{"formula": "CuTa2Sb3", "sg": "P-4m2, tetragonal", "xc": "LDA", "theoretical E_gap [eV]": 0.00}
{"formula": "Rb2Pt", "sg": "Fm-3m, cubic", "case": "lattice parameters set to Cs2Pt values", "xc": "HSE06", "theoretical E_gap [eV]": 2.16}
{"formula": "SiGe", "sg": "R-3m", "case": "+3% biaxial strain in the (11-20) plane", "measured": "Si0.5Ge0.5 (alloy, amorphous): optical gap = 1.43 eV (film, hydrogenated a-Si,Ge:H, about 50 at.% Ge, magnetron sputtered, Tauc plot)", "xc": "r²SCAN", "theoretical E_gap [eV]": 0.32}
{"formula": "Ba2Ga3Si", "sg": "P6/mmm, hexagonal", "xc": "MS-B86bl", "theoretical E_gap [eV]": 0.00}
{"formula": "GeSi3C3Sn", "sg": "Cm, monoclinic", "case": "+0.5% (010) biaxial strain", "xc": "HSE12s", "theoretical E_gap [eV]": 0.57}
{"formula": "Ni2PtSe6", "sg": "R-3, rhombohedral", "xc": "HSE06+D3(BJ)", "theoretical E_gap [eV]": 0.00}
{"formula": "NiAlIn", "sg": "F-43m, cubic", "xc": "HISS", "theoretical E_gap [eV]": 0.00}
{"formula": "HfSiC2", "sg": "Pmc21, orthorhombic", "xc": "PBEsol", "remark": "doubtful: the gap is so narrow that the bands may be crossed or inverted", "theoretical E_gap [eV]": 0.06}